Calculated properties

We ran r2SCAN+rVV10 on the (001) surface of InOI (Pmmn) and found that its ionization energy (IE) calculated with a semilocal XC functional is 5.99 eV and its electron affinity χ from a semilocal functional is 4.36 eV.
We ran r2SCAN+rVV10 on NbO2Br (100) (Pnma) and found that its ionization energy (IE) calculated with a semilocal XC functional is 7.41 eV and its electron affinity χ from a semilocal functional is 5.43 eV.
When ZrNF (001) (Pmmn) is calculated with r2SCAN+rVV10, the ionization energy (IE) calculated with a semilocal XC functional is 5.95 eV and the electron affinity χ from a semilocal functional is 3.49 eV.
When TaS2Cl2 (001) (C2/m) is calculated with r2SCAN+rVV10, the ionization energy (IE) calculated with a semilocal XC functional is 5.40 eV and the electron affinity χ from a semilocal functional is 4.01 eV.
When Si3As2I3 (0001) (P312) is calculated with r2SCAN+rVV10, the ionization energy (IE) calculated with a semilocal XC functional is 5.59 eV and the electron affinity χ from a semilocal functional is 4.01 eV.
When the (0001) surface of Sn2GeS6 (P-31m) (against: Si) is calculated with r2SCAN+rVV10, the ionization energy (IE) calculated with a semilocal XC functional is 6.93 eV and the electron affinity χ from a semilocal functional is 5.41 eV.
We ran r2SCAN+rVV10 on a (010)-oriented surface of gallium tin sulfide Ga2SnS5 (Imm2) and found that its ionization energy (IE) calculated with a semilocal XC functional is 5.75 eV and its electron affinity χ from a semilocal functional is 3.98 eV.
We ran r2SCAN+rVV10 on a (10-11)-oriented surface of mercury zinc fluoride HgZn2F6 (P-31m) (against: GaN) and found that its ionization energy (IE) calculated with a semilocal XC functional is 8.39 eV and its electron affinity χ from a semilocal functional is 5.90 eV.